Sn5Ge11 in Pmm2 was studied in GGA-PBEsol, where its mean density of states in a window of roughly ±0.4 eV centred on EF equals 0.073 states/eV per atom.
Within r²SCAN, Au2In3Al in Cmmm (remark: doubtful) is found to have a mean density of states in a window of roughly ±0.4 eV centred on EF of 0.276 states/eV per atom.